DFT results

crystal & space group & case & theory & remark & B 1s binding energy minus that of boron substituting for silicon in charge state -1 [eV] \\
\hline
4H-SiC & P63mc & B on C's site next to Si on C's site, 4H polytype, charge +1, on the C site with 4 Si at 1.89 Å, atom: B with 4 Si at 1.92 to 2.12 Å, part of the defect & HSE06 ΔSCF on r2SCAN geometries & such values missed their lab check, which had only other elements; less sure, as charge may have moved towards the hole & -1.33 \\